[HSE06] monoclinic HfO2 (space group P21/c), Rh on Hf's site, charge -2, spin 1/2, about C1 symmetry, nucleus: Hf with 7 O at 1.98 to 2.25 Å, 3.25 Å from the atom with the most spin (remark: hardly checked against measurements for such a metal; the isotropic part lacks core polarization): isotropic hyperfine coupling constant of ¹⁷⁷Hf = -3.30 MHz, ¹⁷⁷Hf anisotropic hyperfine parameter b (A∥ = a + 2b) = -0.17 MHz
[DD-PBE0 on HSE06 geometries] HfZrO4 (space group Pc), H_i-Ti_Hf associate, polar orthorhombic phase, Hf and Zr in alternate (001) planes, charge -3, spin 1, about C1 symmetry, nucleus: Hf with 7 O at 2.04 to 2.28 Å, 3.53 Å from the atom with the most spin (remark: hardly checked against measurements for such a metal; the isotropic part lacks core polarization): isotropic hyperfine coupling constant of ¹⁷⁷Hf = 2.44 MHz, ¹⁷⁷Hf anisotropic hyperfine parameter b (A∥ = a + 2b) = 0.14 MHz